ScFe$_{6}$Ge$_{6}$ (P6/mmm, #191) by r2SCAN => unscreened Drude ħω_p 2.20 eV, unscreened plasma energy (minimum over polarisation directions) 2.11 eV, lowest plasmon energy 18.73 eV, solar absorptance α$_{s}$ (opaque) 46 %, daylight transmittance of a 10 nm film 22 %, energy width ΔE of the hyperbolic window 0.00 eV